- clean copper (111) versus OH-terminated amorphous HfO2 (6.7 OH/nm²), initial uptake of HfCl4 after the inhibitor diethyl sulfide (100 Pa; a layer with a one-molecule gap in each cell wherever it stays), P_prec = 10 Pa: transition-state theory on rev-vdW-DF2//r2SCAN+rVV10 (no better than guessing on published processes) (remark: this method missed its lab check on sticking probabilities; first steps on ideal surfaces, not a film's selectivity; one patch of a glass that a learned potential made; the limits are for a further step that takes 1 s or no time; this approach missed its lab check on selectivity; uptake on Cu(111) is rough; uptake on HfO2 may be too high) lower limit of log10 of the uptake rate on Cu(111) over that on HfO2 (150 °C) -8.8, lower limit of log10 of the uptake rate on Cu(111) over that on HfO2 (250 °C) -10.2, lower limit of log10 of the uptake rate on Cu(111) over that on HfO2 (350 °C) -11.1, upper limit of log10 of the uptake rate on Cu(111) over that on HfO2 (150 °C) 0.0, upper limit of log10 of the uptake rate on Cu(111) over that on HfO2 (250 °C) 0.0, upper limit of log10 of the uptake rate on Cu(111) over that on HfO2 (350 °C) -0.1